Simulation summary

Formula; Symmetry; Case; Functional; Remark; Total (electronic + ionic) dielectric constant
Sc₂ZnGeO₆; R3; strained +1.8% in shear between [112̄0] and [11̄00]; r2SCAN; -; 18.1
Rb₂InBiI₆; R3̄; -; PBEsol; doubtful; 19.0
KGaO₂; P6₃/mmc; -; r²SCAN+D3(BJ)-ATM; -; 10.8
NaScTe₂; P6₃/mmc; -; LDA; doubtful; 20.6
K₃H₃Br₂ClI₃; P1; -; PBEsol; -; 6.1
YAlIn₂N₄; P4̄2m; -; PBEsol; doubtful; 12.1
LaScTa₂O₈; C2; -1% (100) biaxial strain; r2SCAN; -; 30.3
K2GeH6; P-3m1; -; r2SCAN; -; 7.6
KIrSe₂; P3̄m1; -; r²SCAN+D3(BJ)-ATM; -; 10.2
SrPdH6; R-3m; -; PBEsol; -; 14.0
SrCaNI; P3̄m1; -; PBEsol; -; 15.6
CsBeBrCl₂; Cc; -; r2SCAN; -; 5.2
Ra2MgCaSe4; P2/m; -; PBEsol; -; 17.6
LiTaIrAl; F-43m; -; PBEsol; -; 33.2
Ba2B2S5; P1; -; PBEsol; -; 7.7
Mg3ZnSi2S8; R-3m; -; PBEsol; doubtful; 17.1
AlGaV2O8; C2/m; -; PBEsol; -; 10.2
CuAgGa₂Br₈; C2; -; r²SCAN+D3(BJ); -; 5.3
OsSi₄P₄; P1; -; r2SCAN; -; 16.2
RbYSTe; R3m; fixed CsYSTe cell; r2SCAN; -; 13.1
Y₂S₃; P3̄m1; -; r2SCAN; -; 20.6
Ba4SbCl5; Immm; -; r²SCAN+D3(BJ)-ATM; -; 8.8
BaCa₂SiO₅; P4̄2m; -; PBEsol; -; 35.4
Rb₂KTlBr₄; P2/m; -; PBEsol; -; 7.7